Calculated properties

crystal	space group	case	functional	remark	result
ScLiK$_2$I$_5$Br	No. 8	-	DFT-PBEsol	-	volume 35.0 A^3/atom
CoRuZrSi$_2$	No. 119	-	hybrid DFT (HSE06)	-	lowest zone-center optical phonon frequency (negative if imaginary) 128.4 cm-1
HfTiNbSn	P4mm	-	MACE-MPA-0 (machine-learned potential)	-	lowest zone-center optical phonon frequency (negative if imaginary) 97.91 cm-1
ordered In$_{0.8}$Al$_{0.2}$Sb$_{0.2}$P$_{0.8}$	No. 44	-	hybrid DFT (HSE06)	doubtful: it includes the strain energy of another functional's geometry	E$_{form}$ -0.34 eV per atom
CsRhF6	R-3	-	hybrid DFT (HSE06)	-	volume 19.3 A^3/atom
ordered In$_{0.5}$Ga$_{0.5}$S$_{0.75}$Se$_{0.25}$	No. 156	at 4.5 gigapascals	HSE06+D3	without LO-TO splitting	highest Γ-point phonon frequency 357 cm-1
TaMoWC$_3$	No. 174	cell parameters taken from WMoCrC$_3$	DFT (r2SCAN)	-	computed bandgap 0.00 eV
InPtCa$_2$N	No. 123	-	DFT (r2SCAN)	-	theoretical density 6.648 g/cc; mean nearest-neighbour (NN) spacing 2.440 Å; cell parameter a 5.072 Å; lattice constant c 3.923 Å; average distance from the Pt site to its 2 nearest neighbors 1.961 Å
ordered Mg$_{0.25}$Cd$_{0.75}$Te	No. 38	-	vdW-DF	-	E$_{form}$ -0.56 eV per atom
KSeBiS	Cm	-	AM05	-	electron band mass 0.73 m_0
LiH$_2$I	No. 59	-	HSE06+D3	-	lowest zone-center optical phonon frequency (negative if imaginary) -173.6 cm-1
LaPd2As2	Fmmm	-	DFT (r2SCAN)	-	density of states within about 0.4 eV of the Fermi energy 0.328 states/eV per atom
PbRbSbCl$_6$	No. 149	-	DFT-PBEsol	-	volume 35.1 A^3/atom
HfSc$_2$N	No. 71	-	DFT-PBEsol	-	E$_{form}$ -0.99 eV per atom
AuPtRhZr	No. 47	-	MS-B86bl	-	E$_{form}$ -0.85 eV per atom
CuSrSi	No. 187	-	AM05	-	density of states within about 0.2 eV of the Fermi energy 0.564 states/eV per atom; average electron speed at the Fermi level 5.135 10⁵ m/s; directionally averaged bare plasma frequency 4.909 eV; intraband plasma energy for polarisation parallel to the basal plane 5.878 eV; intraband plasma energy for polarisation parallel to the c axis 1.789 eV; orientationally averaged ρλ figure of merit 14.09 10⁻¹⁶ Ω m²